Calculated properties

Formula; Space group; Method; Result
ZnRh2Zr; Fm-3m; DFT (r2SCAN); "mean Bader basin volume (Zr) 12.2 Å³; mean Bader basin volume (Rh) 18.5 Å³; mean Bader basin volume (Zn) 12.2 Å³"
PuHSe; P-6m2; DFT (r2SCAN); "interband ε2 (3 eV) 3.4; interband ε2 (5 eV) 12"
Zr2ON2; P1; DFT (r2SCAN); "hole mass (at 12° from [101]) 0.88 m_e; hole mass (at 20° from [011]) 2.7 m_e; hole mass (at 16° from [110]) 8.4 m_e"
alpha-cadmium uranate; -; DFT (r2SCAN); "nearest neighbours (U–O) 1.99 Å; nearest neighbours (Cd–O) 2.42 Å"
CoW2P3; C2/m; DFT (r2SCAN); "states at Fermi level with spin-orbit coupling 0.42 per eV per atom; cohesive energy with spin-orbit coupling 5.38 eV/atom"
PtNiSc2Sb2; Pm; r²SCAN shifted to the HSE06 gap with spin–orbit coupling; "refractive index at 589 nm (along b) 4.65; refractive index at 589 nm (along c) 4.73; refractive index at 589 nm (perpendicular to the bc plane) 4.76"
Sn3CoMg; C2/m; DFT (r2SCAN); "permittivity at 633 nm (ε1) 6.2; permittivity at 633 nm (ε2) 31"
CsAgCdO2; Cmme; DFT (r2SCAN); "electrons per atom (filled shells, O 2p) 5.2; band centre from the valence band top (filled shells, O 2p) -2.14 eV"